Task: estimate the rev-vdW-DF2 result for H atom adsorbed on Ru(10-15) at a CO precoverage of 5.9 nm⁻² (slab area 1.69 × 10⁻¹⁴ cm² per cell).
Answer: adsorbate net charge from Bader charge analysis -0.23 e, ΔWF on adsorption -0.11 eV and highest adsorbate normal-mode frequency (harmonic approximation) 1124 cm^-1

Task: estimate the rev-vdW-DF2 result for SiCl adsorbed on Si-terminated Mo3Si(110) precovered with 8.9 C per nm² (1.35 nm² cell) (remark: the surface itself rearranges; the layer rearranges into a higher form than its reference, and a lower one may exist; may include a further rebuilding of the surface).
Answer: adsorbate net charge from Bader charge analysis -0.12 e, ΔWF on adsorption 0.24 eV and highest adsorbate normal-mode frequency (harmonic approximation) 492 cm^-1